Calculated properties

(11-20) AuCuSnBi surface (#156), 6.5 Å thick by PBEsol => theoretical E_gap 0.00 eV
La2Ni2Sn (#127) by PBEsol+DMFT => maximum dynamically screened moment of a d shell in the paramagnetic state 0.072 μ_B, max. instantaneous d moment 0.998 μ_B
Hf3Zr2Se6Te4 (P3m1), neutral Se-on-Te antisite (site 1 of 4), 45-atom cell, from the pure elements by OFR2 (remark: doubtful: it includes the strain energy of another functional's geometry) => energy of formation -0.82 eV
Y2CuGa (Fm-3m), (110) surface, 12.3 Å film by HSE06 (remark: doubtful) => electronic DOS in a window of about ±0.2 eV centered on the Fermi energy 0.424 states/eV per atom